DFT results

r2SCAN meta-GGA run on La2Pt5Si in Imm2 finished: shortest Pt–Si bond length = 2.34 Å, shortest La–Pt bond length = 2.91 Å
r2SCAN+U run on CuCrW₂O₈ in C2/c, monoclinic finished: shortest W–O bond length = 1.81 Å, shortest Cr–O bond length = 1.97 Å, shortest Cu–O bond length = 2.08 Å
r2SCAN meta-GGA run on NbFePd₄ in Pmmm, orthorhombic finished: Pd–Pd nearest-neighbor distance = 2.68 Å, shortest Fe–Pd bond length = 2.74 Å, shortest Nb–Pd bond length = 2.77 Å
r2SCAN meta-GGA run on Cs₂KLuF₆ in Fm3̄m, cubic finished: shortest Lu–F bond length = 2.13 Å, shortest K–F bond length = 2.55 Å, shortest Cs–F bond length = 3.32 Å
r2SCAN meta-GGA run on Sc₄RhCu₃ in Pmmm, orthorhombic finished: shortest Sc–Rh bond length = 2.78 Å, shortest Sc–Cu bond length = 2.80 Å
r2SCAN+rVV10 run on K₂PdTe₂ in Immm, orthorhombic finished: shortest Pd–Te bond length = 2.66 Å, shortest K–Te bond length = 3.50 Å
r2SCAN+rVV10 run on C₃₀H₂₈N₆NiO₄S₂ in P1̄, triclinic finished: shortest C–S bond length = 1.73 Å, shortest N–Ni bond length = 1.91 Å
r2SCAN meta-GGA run on Rh₂GeP in P2₁/c, monoclinic finished: shortest Rh–P bond length = 2.33 Å, shortest Rh–Ge bond length = 2.44 Å